At the r2SCAN level, Ti2CrRu (space group Fm-3m, No. 225) shows a magnetic moment per atom of 0.4 μB per atom. According to PBEsol, CrPtPdNi (space group P2/m, No. 10) (+1.6% biaxial strain in the (010) plane) has a magnetic moment per atom of 0.0 μB per atom. According to LDA, IrCo4Ni3 (space group P3m1, No. 156) has a magnetic moment per atom of 1.0 μB per atom. According to PBEsol, Ca2VO4 (space group I-42d) (spins ferromagnetic) has a magnetic moment per atom of 0.1 μB per atom. According to LDA, CuCo2Ni (space group I-4m2) has a magnetic moment per atom of 0.9 μB per atom. At the LDA level, AlNi6Ga (space group P4/mmm, No. 123) shows a magnetic moment per atom of 0.1 μB per atom. At the r2SCAN level, RbIrSbO6 (space group P312, No. 149) shows a magnetic moment per atom of 0.3 μB per atom. According to r2SCAN, TiCoCu (space group P4/nmm, No. 129) has a magnetic moment per atom of 0.3 μB per atom. At the PBEsol level, NpIr2Si2 (space group P4/nmm, No. 129) (+0.75% uniaxial strain along [001]) (remark: not the ground state) shows a magnetic moment per atom of 0.7 μB per atom. According to PBEsol, Co2Pt7 (space group Fmmm, No. 69) has a magnetic moment per atom of 0.7 μB per atom. According to SOGGA, CsUF6 (space group R-3, No. 148) has a magnetic moment per atom of 0.1 μB per atom. According to PBEsol+SOC, URuSb2 (space group P4/nmm, No. 129) (remark: doubtful) has a magnetic moment per atom of 0.1 μB per atom. At the PBEsol level, LaNd2SnO (space group P4/mmm, No. 123) (-1% biaxial strain in the (001) plane) (remark: doubtful: the cells may be in different spin or electronic states, so their differences needn't come from the stated change) shows a magnetic moment per atom of 1.6 μB per atom. At the PBEsol level, HfFePb2O6 (space group Fm-3m, No. 225) shows a magnetic moment per atom of 0.2 μB per atom. According to r2SCAN-L, Fe3Pt2PdNi2 (space group Pmmm) has a magnetic moment per atom of 1.4 μB per atom. At the PBEsol level, ZrFeNi6 (space group P4/mmm, No. 123) shows a magnetic moment per atom of 0.6 μB per atom.